First-principles data

With LAK, we obtain for Bi replacing Li (Bi_{Li}) in Pt2Li (space group Fd-3m) (doped with 12.5% bismuth) (remark: doubtful) a near-Fermi-level density of states (DOS, window half-width ≈ 0.4 eV) of 0.318 states/eV per atom. Calculations on Co replacing Ni (Co_{Ni}) in nickel disilicide (space group Fm-3m) (doped with 25% cobalt) with r²SCAN (remark: doubtful) yield a near-Fermi-level density of states (DOS, window half-width ≈ 0.4 eV) of 0.139 states/eV per atom. Calculations on a neutral vacancy on the B sublattice (V_{B}) in yttrium nickel borocarbide (space group I4/mmm) (supercell size: 30 atoms) with r²SCAN yield a near-Fermi-level density of states (DOS, window half-width ≈ 0.4 eV) of 0.295 states/eV per atom. Calculations on NbTaHfC3 (space group Imm2) with r²SCAN yield a near-Fermi-level density of states (DOS, window half-width ≈ 0.4 eV) of 0.274 states/eV per atom. Calculations on C replacing N (C_{N}) (next to 1 Al) in Al2InN2P (space group P3m1) (1 out of 8) with LDA yield a near-Fermi-level density of states (DOS, window half-width ≈ 0.4 eV) of 0.089 states/eV per atom. Calculations on a neutral Sb interstitial (Sb_{i}) in Zr4GeSb7 (space group Pm) (supercell size: 24 atoms) with r²SCAN yield a near-Fermi-level density of states (DOS, window half-width ≈ 0.4 eV) of 0.371 states/eV per atom. Calculations on a neutral Sr vacancy in Sr2FeCoO6 (space group Fm-3m) (40-atom cell) with LDA (remark: doubtful) yield a near-Fermi-level density of states (DOS, window half-width ≈ 0.4 eV) of 0.468 states/eV per atom and a net spin magnetization integrated over the cell of 22.65 μ_B. Calculations on Nb replacing Re (Nb_{Re}) in rhenium trioxide (space group P6322) (16.7% Nb doping, +1.5% biaxial strain in the (0001) plane) with PBE yield a near-Fermi-level density of states (DOS, window half-width ≈ 0.4 eV) of 0.252 states/eV per atom.